RPBE//r²SCAN+rVV10 predicts that the reaction C4H9S* → C4H8 + SH* at a full inhibitor layer of butanethiol (bound by BuSH → C4H9S* + H*; 2.5 per nm²) on bare TiC(100) (1.21 nm² cell) (remark: r2SCAN+rVV10 missed its lab check on layers' densities and losses) has an activation energy (E_act) of 1.26 eV.
transition-state theory on HSE06-D3(BJ)//r²SCAN+rVV10 gives the reaction Mo(CO)6 → Mo(CO)5* + CO on unpassivated a-HfO₂ slab without adsorbates (supercell area 1.19 nm², p_gas = 10 Pa) (remark: r2SCAN+rVV10 missed its lab check on sticking probabilities; one patch of a glass that a learned potential made) a log₁₀ of the net reaction rate per surface site (s⁻¹) at 150 °C, side reactions ignored of 0.8, a log₁₀ of the net reaction rate per surface site (s⁻¹) at 250 °C, side reactions ignored of 0.6, a log₁₀ of the net reaction rate per surface site (s⁻¹) at 350 °C, side reactions ignored of 0.4 and a log₁₀ of the net reaction rate per surface site (s⁻¹) at 450 °C, side reactions ignored of 0.2.